First-principles data

Q: What does HSE06 give for AgPb5Br12 [C2/m]?
A: The sizes of the largest moments within atomic spheres (Ag) is 0.33 μB and the sizes of the largest moments within atomic spheres (Br) is 0.13 μB.

Q: What does r2SCAN give for Ti2VGe2 [P4/mbm]?
A: The volume is 15.4 Å³ per atom.